According to mTASK, AlGaAs2 (space group #8) has a calculated smallest direct gap of 2.034 eV.
According to PET-MAD-S 1.6 (machine-learned potential), Ti6Si2C (space group #123) has a bulk modulus of 136 GPa.
According to PET-OMat-S+D3(BJ) (machine-learned potential), ClF (space group #14) (P = 6 GPa) has a volume of 15 Å³/atom.
According to rVV10, Ga2LiGe (space group #123) (remark: doubtful) has a mean Fermi velocity of 12.60 10⁵ m/s.
At the SevenNet-l3i5 (machine-learned potential) level, InGaSbAs (space group Pm) (remark: without LO-TO splitting) shows a top optical phonon of 217 cm-1.
At the r2SCAN level, Ga3InP4 (space group #156) ((10-10)-plane biaxial strain: -2.4%) shows a lattice constant c of 12.67 Å, a density of 4.455 g/cm³, a mean distance to the nearest neighbour of 2.348 Å, a shortest distance from Ga to its first shell of neighbours of 2.317 Å, a longest distance from Ga to its first shell of neighbours of 2.388 Å and a strain normal to the (10-10) plane of 1.484 %.
According to optB88-vdW, Al5P2As3 (space group #160) has a hole mass (harmonic mean over directions) of 0.295 m_e.
According to SevenNet-l3i5 (machine-learned potential), Zr2CuSn (space group P4/mmm) has an elastic constant C44 of 62.90 GPa, a Poisson's ratio (Hill average) of 0.352, a longitudinal speed of sound in a polycrystal of 4.459 km/s, a transverse speed of sound in a polycrystal of 2.128 km/s and an elastic Debye temperature of 263.1 K.
According to PBEsol, SnSrS2 (space group #8) has a volume of 26 Å³/atom.
At the r2SCAN level, HfZnAg2Te4 (space group #82) shows a density of 6.278 g/cm³, a mean distance to the nearest neighbour of 2.704 Å, a lattice constant a of 6.401 Å, a lattice constant c of 12.52 Å and a mean distance from the Hf site to its 4 nearest neighbours of 2.741 Å.
At the PBEsol level, Al3RhNiNb (space group #139) shows a bulk modulus of 175 GPa.
At the HSE06 level, AlYLaZn (space group #216) shows a lowest optical phonon at the zone centre (negative if imaginary) of 110.8 cm⁻¹.